DFT results

| compound | system | method | remark | result |
|---|---|---|---|---|
| amorphous InGaZnO4 (cooled at 270 K/ps) | O atom (bonded to 2 Ga and 1 Zn; 3.01 Å from the defect) at an O vacancy holding one H (charge -1; as H on metal; the missing O was bonded to 2 In and 1 Ga; nearest metals Zn at 1.7 Å, In at 2.0 Å, In at 2.5 Å, Zn at 3.0 Å and Ga at 3.5 Å) | HSE06 on r2SCAN geometries | such values missed their lab check; a learned potential made the glass; it may ionize in a larger cell; metals trap two of the electrons, and in HSE06 such forms are almost never as stable as charge +1; the sign means little, as η is near 1 | oxygen-17 quadrupolar coupling C_Q 3.24 MHz |
| clean Si(001)-(2×1) apart from the reaction site | reaction H* + H* → H2(g) (recombinative desorption) at facing atoms of two dimer rows (Ge-H and Ge-H), 2.36 nm² supercell | rev-vdW-DF2//r2SCAN+rVV10 | not checked against measurements; a bare dimer is flat rather than buckled in some state; a state with two lone dangling bonds may have a lower, spin-polarized form; includes a rearrangement after desorption | product desorption energy -0.77 eV |
| gaseous RhCl2 | - | ωB97X-D3(BJ) | - | molecular dipole moment 0.04 D |
| anatase TiO2 co-doped with 1 Al on Ti and 1 F on O sites per 8 formula units | most stable ordering identified (Cm), optimized at zero stress | DD-PBE0 on r2SCAN+rVV10 geometries | not checked against measurements | calculated electronic band gap 3.67 eV |